DFT results

compound, symmetry, functional, remark, result
SnFeBi2O6, P21/c, r2SCAN+U, -, shear modulus 56.5 GPa; Young's modulus 150 GPa; Poisson ratio 0.33; density 8.77 g/cm³; hydrostatic bulk modulus 146 GPa; universal anisotropy index 0.36
CaSr8, I4/mmm, r2SCAN, -, field gradient Vzz (Ca) 0.07 ×10²¹ V/m²; field gradient's asymmetry (Ca) 0.00; quadrupole coupling size (Ca) 0.066 MHz; highest NQR line (Ca) 0.014 MHz
Np3NaCs3S8, R-3m, r2SCAN+rVV10, -, energy above hull 32 meV/atom; cohesive energy 4.59 eV/atom; density 5.03 g/cm³; formation energy with spin-orbit coupling -1.730 eV/atom
La3SiN, Pnma, r2SCAN+rVV10, "metallic, and in good metals electrons carry most of the heat", bulk over shear modulus 3.59; longitudinal sound speed 4.11 km/s; transverse sound speed 1.85 km/s; mean sound speed 2.09 km/s; Debye temperature 213 K; minimum lattice thermal conductivity 0.51 W/(m K)
Cs2HBr, R3m, r2SCAN+rVV10, -, energy of formation -1.1 eV per atom
NaAl(SO4)2, C2/m, r2SCAN + SOC, -, valence spin splitting 0.00 meV; valence spin splitting coefficient α 0.00 eV Å; conduction spin splitting 0.00 meV; conduction spin splitting coefficient α 0.00 eV Å
CeSrTl2S4, P2/m, r2SCAN+rVV10, -, energy above hull 38 meV/atom; cohesive energy 4.46 eV/atom; density 5.72 g/cm³; formation energy with spin-orbit coupling -1.506 eV/atom
NiCo2Se4, Fd-3m, r2SCAN, -, interband ε2 (0.5 eV) 74; interband ε2 (0.75 eV) 28; interband ε2 (1 eV) 9.9; interband ε2 (1.25 eV) 16; interband ε2 (1.5 eV) 21; interband ε2 (2 eV) 20